When the bound C–vacancy pair, with the vacancy on the Si site, in Si3 Ti5 (P6₃/mcm, hexagonal) (nearest neighbors of C: 6 Ti) is calculated with PBEsol on rescaled r²SCAN geometries (remark: not checked against measurements), the Eb of interstitial C to the vacancy (no ZPE, Eb > 0 for attraction) is 0.23 eV and the trapping energy of interstitial carbon at the vacancy (positive if trapping is favourable, including r2SCAN zero-point energy) is 0.23 eV.
We ran r²SCAN+rVV10 on rescaled r²SCAN geometries on the bound C–vacancy pair, with the vacancy on the Al site, in Al2 Pt1 (Fm3̄m, cubic) (C environment: 4 Al + 1 Pt, off-lattice host Pt) (remark: not checked against measurements; the lowest interstitial has a host atom off its site, which may take a high barrier to reach; in the undisturbed crystal it would dissolve less, bind to vacancies more strongly and perhaps move faster) and found that its Eb of interstitial C to the vacancy (no ZPE, Eb > 0 for attraction) is 0.57 eV and its trapping energy of interstitial carbon at the vacancy (positive if trapping is favourable, including r2SCAN zero-point energy) is 0.55 eV.